First-principles data

We ran GGA-PBEsol on F substituting for O in Ba2IrZnO6 (Fm-3m) (1 in 18) (remark: not the ground state; doubtful: the moment doesn't fit the electron count, so bands are partly filled on this k-mesh) and found that its average DOS within approximately ±0.4 eV of the Fermi level is 0.379 states/eV per atom, its spin polarization ratio near the Fermi energy is -19.12 %, its total magnetic moment per cell is 7.89 μB and its highest spin moment of any atom is 1.133 μB.
When HfIr3WZr (R3m, no. 160) is calculated with r2SCAN+D3(BJ), the average DOS within approximately ±0.4 eV of the Fermi level is 0.711 states/eV per atom.
When a neutral N vacancy in Zr6N2O (Pnnm) (36-atom cell) is calculated with GGA-PBEsol, the average DOS within approximately ±0.4 eV of the Fermi level is 0.698 states/eV per atom.
We ran r2SCAN+D3(BJ) on a neutral vacancy on the Ag sublattice (next to 10 Ag and 2 Al) in Ag7Al (C2/m, no. 12) (supercell of 32 atoms) and found that its average DOS within approximately ±0.4 eV of the Fermi level is 0.279 states/eV per atom.